DFT results

compound; space group; case; functional; remark; result
bond scission NH3(a) → NH2(a) + H(a) on Ru(10-15) with an ethylbenzene adlayer of 1.8 molecules/nm²; -; 1.69 nm² cell, PhEt: ethylbenzene; harmonic transition-state theory on RPBE//rev-vdW-DF2; any barrier to entering the layer is left out; base-10 logarithm of the reaction probability per incident gas molecule at 300 °C, if not blocked by the layer -6.9
gallium phosphide; -; Si substitutional on P, most favourable atomic arrangement for each defect charge; r²SCAN; not checked against measurements; "relaxation volume in charge state 0 4.0 Å³; slope of the defect formation energy versus biaxial strain in the (001) plane (tensile positive) for charge state 0 -25 meV/%; lowest slope of formation energy vs. tensile strain among defect orientations, uniaxial stress along [110], charge 0 -34 meV/%; strain derivative of the defect formation energy for uniaxial stress along [110] (tensile strain positive), charge state 0, maximum over defect orientations 9 meV/%"
LaF3 (0001) surface; -; reaction La* + 3 F* + 2 NH3(g) → La vacancy + LaF(NH2)2(g) + 2 HF(g) at a top La atom (originally bonded to 9 F), 1.33 nm² surface cell; HSE06-D3(BJ)//r2SCAN+rVV10; r2SCAN+rVV10 missed its lab check on which materials etch; overall ΔE per removed atom 8.87 eV
amorphous mixed oxide of indium, gallium and zinc in the atomic proportions 3:1:1; -; "O atom (bonded to 3 In and 1 Ga; 2.84 Å from the defect) at an O vacancy with one H 3.6 Å away (charge -1; as H on metal; the missing O was bonded to 3 In; the metals nearest to the vacant site are Ga at 1.7 Å, In at 1.7 Å, In at 2.3 Å, In at 3.1 Å and In at 3.1 Å)"; HSE06 on r2SCAN geometries; "such values missed their lab check; a learned potential made the glass; it may ionize in a larger cell; metals trap two of the electrons, and in HSE06 such forms are almost never as stable as charge +1"; C_Q(¹⁷O) -3.28 MHz
the aqueous cleavage of the Ge-O bond of Ge(GeH3)2(OH)-OGeH3 (a cluster model of germanium's native oxide) by HF with H3O⁺; -; 3 further explicit waters, etchant at 1 mol/L, its parts already together, direct path with no adduct; r2SCAN-D4/SMD//B3LYP-D4; this method missed its lab check; "Gibbs free energy of the reactant complex relative to the separated reactants at 25 °C 6.3 kJ/mol; G_rel of the TS (Ge–F formation + Ge–O scission + 3 H transfers, 25 °C, zero at isolated reactants) 23.2 kJ/mol; relative Gibbs energy of the post-reaction complex (25 °C, separated reactants as zero) 0.8 kJ/mol"
SiC (polytype 3C, space group F-43m, dopant Tl, Si-site dopant occupancy 6.25%, concentration 3.0×10²¹ cm⁻³); -; neutral dopants on a regular lattice, r2SCAN cell of the dopant-free crystal, SOC off; r²SCAN; "not checked against measurements; its carriers are neither clearly free nor bound; the valence band edge is ill-defined"; "calculated mean height above the valence band edge of the impurity band in the forbidden gap 0.12 eV; calculated bottom of the impurity band in the band gap, measured from the valence band maximum -0.10 eV; calculated top of the impurity band in the band gap, measured from the valence band maximum 0.31 eV; proportion of in-gap impurity band states occupied by electrons 61 %; Tl contribution to the impurity band in the band gap 14 %; weight of the in-gap impurity band on the neighbors of Tl 35 %"
germanium; -; B-S pair (B_Ge–S_Ge), at the measured lattice, charge 0, spin 1/2, about Cs symmetry, nucleus: Ge with 3 Ge at 2.42 to 2.43 Å, with the most spin; PBEsol on HSE06 geometries; the isotropic part lacks core polarization; "⁷³Ge Fermi contact hyperfine interaction -73.3 MHz; ⁷³Ge anisotropic hf coupling A_aniso (A∥ = A_iso + 2A_aniso) -14.0 MHz"
m-zirconia; -; F-Nb pair (F_O–Nb_Zr), most favourable atomic arrangement for each defect charge; r²SCAN; "the supercell may bias an open shell's anisotropy; not checked against measurements"; "algebraically smallest eigenvalue of P_ij, the elastic dipole tensor, in the 0 charge state (positive if the crystal expands) -1.6 eV; intermediate eigenvalue of the elastic dipole tensor in charge state 0 (positive for lattice expansion) 0.6 eV; elastic dipole tensor, max. principal value (q = 0, > 0 for expansion) 3.8 eV"
monoclinic hafnium oxide; P2_1/c; Si-Si pair (Si_Hf–Si_Hf), spin magnetic moments of 0 and 1 μB in charge states 0 and -1, respectively; DD-r2SCAN; one charge is never the lowest (negative U); "ΔQ (0/-1) 6.61 amu^½ Å; maximum atomic displacement between charge states 0 and -1 0.81 Å"
zinc-blende GaAs; F-43m; Si on As's site next to Si on As's site, charge -1, spin 1/2, about C2v symmetry, nucleus: As with 4 Ga at 2.45 to 2.46 Å, 8.05 Å from the atom with the most spin, mean of 2 alike; DD-PBE0 on HSE06 geometries; "probably depends on the cell's size; the isotropic part lacks core polarization"; "isotropic part of the ⁷⁵As hyperfine interaction 0.11 MHz; axial hyperfine interaction parameter b for ⁷⁵As (where A∥ = a + 2b) 8.27 MHz"
SiH3Cl adsorbate on Si-terminated TaSi2(10-12) bearing 6.5 I atoms nm⁻²; -; surface cell area 1.53 nm²; rev-vdW-DF2; "a rough estimate, and no saddle; the path's top lies elsewhere"; energy required to push the molecule through the adsorbed layer, relative to the gas 1.27 eV
low-density amorphous InGaZnO4 (5.53 g/cm³); -; "Ga atom (neighbours O at 1.84, 1.84 and 1.89 Å; H at 1.60 Å; nearest metal Ga at 3.07 Å; 1.6 Å from the defect) at an O vacancy holding one H (charge 0; as H on metal; the missing O was bonded to 1 In, 1 Ga and 1 Zn; nearest metals Ga at 1.7 Å, Zn at 2.2 Å, In at 2.3 Å, Ga at 2.8 Å and Ga at 3.3 Å)"; LAK on r2SCAN geometries; "a learned potential made the glass; it may ionize in a larger cell; this form is never the stable one in HSE06"; "N_s↑ − N_s↓ in the atom's PAW sphere 0.016 electrons; p-projected spin density integrated over the atomic PAW sphere 0.021 electrons; d contribution to the atomic spin moment inside the PAW sphere 0.002 electrons"
hexagonal La2O3; P-3m1; Cr on La's site, charge +1, spin 1, about C3v symmetry, nucleus: Cr with 4 O at 1.77 to 1.82 Å, part of the defect and with the most spin; DD-PBE0 on HSE06 geometries; not checked against measurements; eQV_zz/h at the ⁵³Cr nucleus -0.34 MHz
α-Al2O3(0001) (hydroxylated, bridging OH: 15.3 nm⁻²); -; "band of the bend of CH bonded to two C and Ru (mixed with the wag of CH2 bonded to two C; the 3rd highest in wavenumber of 7 such; one mode per cell) at the reacting site after the step Ru(chd)(CO)3 → Ru(chd)(CO)2* + CO (chd = 1,3-cyclohexadiene), cell area 1.4 nm²"; rev-vdW-DF2; "such values missed their lab check in r2SCAN+rVV10; the product may have lower forms"; harmonic wavenumber 1142 1/cm
reaction Rh(acac)3* → Rh(CH3C(O)CHC(CH2)O)(acac)2* + H* on Rh(211) precovered with 1.1 acac per nm²; -; 1.78 nm² cell, acac: acetylacetonate; optB88-vdW//rev-vdW-DF2; "the same calculation in rev-vdW-DF2 missed its lab check on clean surfaces' barriers; the barrier may be too high, as the path starts above the reactants' lowest state; any barrier to entering the layer is left out"; transition-state level on the energy profile, with the gas-phase reactant as zero -1.91 eV
O vacancy with added NH near the interface of amorphous HfO2 on amorphous In2O3; -; d_int = 2.0 Å (in a-HfO2, from interface #1); TASK; "one site in one model; a metastable level in HSE06; the passivant doesn't stay bonded at the defect; the defect moves or rebonds away from this site; a nearby site is lower; a lower state of another sort isn't counted; includes a wider rearrangement of the stack; the same calculation in HSE06 missed its lab check"; thermodynamic transition level ε(+6/+5) relative to the valence band maximum of amorphous In2O3 0.08 eV
interstitial H in amorphous In-Ga oxide (In:Ga = 1:2); -; 180-atom sample no. 8, Fermi level at the conduction band minimum, against ½H2; HISS; "a learned potential made the glass; the activation energy is too high, to judge by measurements"; ΔE_f(min) + ΔE_m(long-range) for charge state +1 0.96 eV
Mo; Im-3m; solute Mg on the (110) surface, unreconstructed, with the step along [1-11], on the vicinal (5 4 -1) surface with terraces 11.5 Å wide, one Mg per 8.1 Å of step, with Mg in place of a top-layer Mo atom in the terrace's middle; PBEsol; -; "height relative to the unrelaxed terrace 0.42 Å; minimum Mg-Mo distance 2.85 Å"
amorphous mixed oxide of indium, gallium and zinc in the atomic proportions 1:3:6; -; O atom (bonded to 1 In, 1 Ga and 1 Zn at 1.84 to 2.16 Å), pristine, quenched model 7; LAK on r2SCAN geometries; "such values missed their lab check; a learned potential made the glass"; C_Q(¹⁷O) 4.76 MHz
Ni2Al3; P-3m1; Nb migration by the vacancy mechanism, on Al's site, paired with a vacancy of Al; RPBE on r2SCAN geometries; "not checked against measurements; a structure wasn't relaxed in its final electronic state"; E_b(solute–vacancy), with E_b > 0 for attraction 0.25 eV
sphalerite (zinc sulfide); -; La interstitial, in the lowest-energy configuration along its migration path; PBEsol; not checked against measurements; "lowest principal elastic dipole moment at charge +3 and E_F = E_v (positive sign: defect expands the lattice) 13.3 eV; elastic dipole tensor, middle principal component, q = +3, E_F at VBM, positive if the defect expands the lattice 25.5 eV; elastic dipole tensor, max. principal value (q = +3, E_F at VBM, > 0 for expansion) 25.6 eV"
monoclinic HfO2(001) between Ti3AlC(001) electrodes; -; "Ti atom (bonded to 1 O at 2.03 Å, 1 H at 2.06 Å, 1 C at 2.13 Å and 3 Al at 2.71 to 3.05 Å; bonded to the added H; in the electrode's outer plane) at interstitial H (1.8 Å into the monoclinic HfO2(001) from the electrode's outer plane) in a stack"; r2SCAN ΔSCF; "atoms' shifts narrowly missed their lab check; one small model of the interface; the stack's own moments are left out"; "Fermi-level-referenced Ti 2p3/2 binding energy (calibrated with one measured line) 454.56 eV; Ti 2p BE shift vs. the mean BE inside the defect-free electrode 0.39 eV"
tungsten disilicide; -; crystal surface cut parallel to the (4 3 -1) plane, vicinal to (110), C11b, unreconstructed, stoichiometric, most stable PBEsol step edge at the centre of the chemical-potential window, least coordinated atom Si, CN 5; r2SCAN+rVV10 on rescaled PBEsol geometries; not checked against measurements; WF 4.4 eV
amorphous gallium zinc oxide with an atomic Ga:Zn ratio of 1:1; -; "O atom (of a hydroxyl; neighbours Ga at 1.86 Å (which has 4 O), Zn at 2.02 Å (4 O); H at 0.986 Å; 0.99 Å from the defect) at interstitial H (charge +1; as a hydroxyl; nearest metals Ga at 2.3 Å, Ga at 2.3 Å, Zn at 2.4 Å, Ga at 2.7 Å and Zn at 3.0 Å)"; HSE06 ΔSCF on r2SCAN geometries; "a learned potential made the glass; includes a lasting rearrangement of the glass; without the cell's charged background, about 0.2 eV higher per unit of positive charge"; O 1s core-level binding energy shift relative to the O average in the defect-free film 1.16 eV
aluminum nitride; -; Ge-Ge pair (Ge_Al–Ge_Al), charge -1, spin 1/2, about Cs symmetry, nucleus: Al with 4 N at 1.87 to 1.89 Å, 3.24 Å from the atom with the most spin, mean of 2 alike; HSE06; "this charge is never the stable one; the isotropic part lacks core polarization"; "smallest-magnitude principal component of A(²⁷Al) 8.40 MHz; intermediate-magnitude principal component of A(²⁷Al) 8.71 MHz; largest-magnitude principal value of the ²⁷Al hyperfine tensor 13.3 MHz"
vacancy-compensated Sr-doped Pca2₁ Hf0.5Zr0.5O2, Sr on 3.12% of cation sites and vacancies on 1.56% of O sites; -; film orientation (001), biaxial strain -1%, one Zr16Hf15SrO63 SQS, switching path: uniform, via tetragonal; r²SCAN; not checked against measurements; "switching barrier E_b 63.3 meV per formula unit; energy of the switched state referenced to the as-built state, dopants staying on the same sites 31.1 meV per formula unit; switched charge density along c divided by two (P_s) 49.9 μC cm⁻²"
interstitial O near the interface of SiO2 with the ±c faces of 4H-SiC; -; 3.1 Å into the amorphous SiO2 from interface 1, the Si face, (0001), of 4H-SiC against SiO2, bonded to 1 O + 1 Si at charge 0, bonded to 2 Si at charge -2, Fermi level at the VBM of 4H-SiC, against O2 molecules; r²SCAN; "one site in one model; not checked against measurements"; "formation energy of the defect with charge q = 0 1.84 eV; formation energy of the defect with charge q = -2 3.55 eV"
rhombohedral perovskite lanthanum aluminate; -; N substitutional on O, net spin moment: 0 μB for charge +3, 1 μB for charge +2, metastable defect configuration for charge +3; HISS; "a lower electronic state was found; one charge is never the lowest (negative U); the carrier changes its orbital on the way; one vibration describes it poorly; such barriers missed their lab check, and real ones can be far lower"; hole capture barrier E_b (classical, CCD, initial charge state q = +2) 0.33 eV
reactant complex of the gas-phase protolysis TaH3Cp2 + HBr → TaH3CpBr + CpH; -; S = 0; PBE0-D3(BJ)//ωB97X-D3(BJ); not checked against measurements; enthalpy change from the free reactants at 298 K -37.6 kJ/mol
rhombohedral bismuth selenide; -; Ta interstitial, dopant-favourable growth limit, μ_Ta − μ_Ta(elemental) = -1.35 eV; r2SCAN+rVV10 with HSE06 band edges; "a lower state may be missing; an unsure finite-size correction; not checked against measurements"; "defect formation energy ΔH_D,q (q = +5, E_F = E_V) -0.70 eV; defect formation energy E^f for a mid-gap Fermi level 1.32 eV"
clean 2×1 surface of pseudomorphic Si0.75Ge0.25(001) with the Si in-plane lattice parameter (in-plane strain −1.0%); -; reaction Ga (adatom) + Si (top layer) → Ga (top layer) + Si (adatom) (an adatom's exchange into the top layer), 2.36 nm² surface cell; transition-state theory on RPBE//r2SCAN+rVV10; "not checked against measurements; a bare dimer is flat rather than buckled in some state; its electronic state is in doubt; one random arrangement of the alloy"; "decadic logarithm of the kinetic constant for passing over the barrier, k in s⁻¹, at 400 °C 1.5; decadic logarithm of the kinetic constant for passing over the barrier, k in s⁻¹, at 600 °C 4.1; decadic logarithm of the kinetic constant for passing over the barrier, k in s⁻¹, at 800 °C 5.7; decadic logarithm of the kinetic constant for passing over the barrier, k in s⁻¹, at 1000 °C 6.8"
a-SiO2 (4.1 OH/nm²); -; "Sn atom (in Cl2Sn; bonded to 2 Cl, and to 2 O of the surface) of the adsorbed product of the step O-H* + O-SnCl3* → (O)2SnCl2* + HCl (earlier: SnCl4 binds at O-H and loses Cl as HCl), surface concentration Γ = 0.69 nm⁻²"; PBEsol ΔSCF on r2SCAN+rVV10 geometries; "not checked against measurements; one small patch, and a learned potential made the glass; the surface is metastable, as it has a lower form; the product may have lower forms"; Sn 3d5/2 binding energy shift relative to Sn bonded to 4 Cl in gas-phase SnCl4 -0.92 eV